## hexagonal ScSe (space group No. 187)
DFT-PBEsol results
remark: without LO-TO splitting
highest phonon wavenumber at q = 0 (without LO–TO splitting): 252 1/cm

## tetragonal I₄LiNa₃ (space group No. 121)
PET-MAD-S 1.6 (machine-learned potential) results
c11: 12.85 GPa
c12: 12.38 GPa
c13: 12.52 GPa
c33: 12.46 GPa
c44: 1.45 GPa
highest zone-center phonon frequency of the computed cell: 274.1 1/cm

## CaInO6I (space group P312)
DFT (LDA) results
effective mass of electrons: 0.45 m_e

## monoclinic C₃Si₃Sn₂ (space group No. 6), +1% biaxial strain in the (100) plane
DFT (r2SCAN) results
lowest q = 0 optical phonon frequency ν_opt (minus sign if imaginary): 73.99 1/cm

## tetragonal CuPt₂W (space group No. 123)
mBEEF results
volume per atom: 13.9 Å^3/atom

## tetragonal Ir₂LiZr (space group No. 123), on the lattice of ZrIr2Zn
DFT-PBEsol results
e-ph resistivity at room temperature (I ∥ ab): 17.02 micro-ohm cm
phonon contribution to the c-axis resistivity at room temperature: 36.41 micro-ohm cm
dimensionless electron–phonon coupling λel-ph: 0.524
electron mean free path at room temperature: 6.589 nm

## orthorhombic Al₄AsP₂Sb (space group No. 25), at 2 GPa
DFT (r2SCAN) results
volume per atom: 22.5 Å^3/atom

## monoclinic AlGaIn₂P₃Sb (space group No. 6)
DFT (r2SCAN) results
harmonic average of the effective mass of holes over crystal directions: 0.206 m_e
highest zone-center phonon frequency of the computed cell: 401.0 1/cm
enthalpy of mixing ΔH_mix from the Pm end members Ga₃AlSbP₃ and In₃AlSbP₃: -23.59 meV/atom

## Rb4ClBr3 (space group Pm-3m), -2.4% uniaxial strain along [110]
DFT (r2SCAN) results
volume per atom: 40.0 Å^3/atom

## Ba2Sr2SSe3 (space group Pmmm)
DFT-PBEsol results
remark: doubtful
effective mass of electrons: 0.39 m_e

## BeHgZn2S4 (space group R3m), -1.5% uniaxial strain along [1-100]
PET-OMAD-S+D3(BJ) (machine-learned potential) results
strain energy Es: 0.995 meV/atom
uniaxial stress (tension positive): -1.126 GPa

## tetragonal AuTi₃ (space group No. 123)
DFT-PBEsol results
c13: 128.4 GPa
c33: 154.7 GPa
c44: 91.99 GPa
Voigt-Reuss-Hill Poisson ratio ν_VRH: 0.341
polycrystalline longitudinal sound velocity: 4.841 km s⁻¹
transverse sound velocity vt of the polycrystalline aggregate: 2.377 km s⁻¹